* Cs4O5Te (space group I4, tetragonal): DFT-r2SCAN conduction-band density-of-states effective mass 0.54 m₀, conduction-band effective DOS at 300 K 9.9e+18 per cm³, energy separation to the next conduction band 2.09 eV, valence-band density-of-states effective mass 22 m₀, effective valence band density of states (300 K) 2.7e+21 per cm³, energy offset between the first and second valence bands 0.49 eV
* AuTi2V (space group Ama2, orthorhombic): DFT-r2SCAN average QTAIM charge of Ti 1.00 e, average QTAIM charge of V 0.32 e, average QTAIM charge of Au -2.31 e
* BrCs2I5Tc (space group I4mm, tetragonal): r²SCAN+rVV10 calculated band gap 1.1 eV
* tin dichloride difluoride (space group P-1, triclinic): r²SCAN+rVV10 mean atoms-in-molecules (AIM) basin volume for Sn 11.5 Å3, mean atoms-in-molecules (AIM) basin volume for Cl 33.7 Å3, mean atoms-in-molecules (AIM) basin volume for F 14.9 Å3
* Mg7In2Al2 (space group C2/m): DFT-r2SCAN CIELAB lightness 95, a* 0.00, b* value 0.00, CIELAB chroma C* 0.00
* KNaBr2 (space group R-3m): r²SCAN+rVV10 conduction-band density-of-states effective mass 0.36 m₀, conduction-band effective DOS at 300 K 5.3e+18 per cm³, energy separation to the next conduction band 1.84 eV, valence-band hole effective mass 3.1 m₀, valence-band density-of-states effective mass 5.2 m₀, effective valence band density of states (300 K) 3e+20 per cm³
* CeGe2MgPd (space group I-4m2, tetragonal): DFT-r2SCAN E_f -0.8 eV atom⁻¹
* Ga5Pt2Sc5 (space group C2/m, monoclinic): DFT-r2SCAN calculated band gap with SOC 0.00 eV
* Fe3Co (space group P-1): DFT-r2SCAN stiffness coefficient c24 15.8 GPa, stiffness coefficient c25 -14.4 GPa, stiffness coefficient c26 27.6 GPa, stiffness coefficient c34 -28.4 GPa, stiffness coefficient c35 -18.0 GPa, stiffness coefficient c36 -10.0 GPa
* AlIrRhY2 (space group Imm2, orthorhombic): DFT-r2SCAN E_f -1.0 eV atom⁻¹
* AlNi12Zr3 (space group P4/mmm, tetragonal): DFT-r2SCAN resistivity × MFP, worst axis 66.5 ×10⁻¹⁶ Ω m², transport spin polarisation 14 %
* Pt2Rh3V (space group Cmmm, orthorhombic): DFT-r2SCAN real part ε_1 of the complex permittivity for 633 nm light -25, imaginary permittivity ε″ at 633 nm 38
* BaIn2O4 (space group P21/c, monoclinic): DFT-r2SCAN electron effective mass along the b axis 0.28 m₀, m_e* (12° from [100]) 0.29 m₀, effective mass of electrons at an angle of 12° to the normal of the ab plane 0.31 m₀
* AsGeRb (space group R3m, rhombohedral): DFT-r2SCAN r²SCAN energy gap without spin-orbit interaction 0.49 eV
* CNS2Ti4 (space group P-3m1, trigonal): DFT-r2SCAN ε_2^inter(3 eV) 9.5, ε_2^inter(5 eV) 10
* F2Na2O8SiU2 (space group I41/amd, tetragonal): r²SCAN shifted to the HSE06 gap direct optical absorption onset E_onset at 1 μm⁻¹ 4.30 eV, calculated absorption onset relative to the band gap 0.07 eV, direct optical absorption onset E_onset at 10 μm⁻¹ 4.40 eV, α_direct at λ = 589 nm 0.00 per μm, theoretical maximum power conversion efficiency of a 0.5 μm thick solar cell from direct absorption 0.0 %